{"compound": "ZnCo3Al2", "space_group": "P4/mmm", "method": "AM05", "density of states N(E) averaged over approximately EF ± 0.2 eV [states/eV per atom]": 0.379}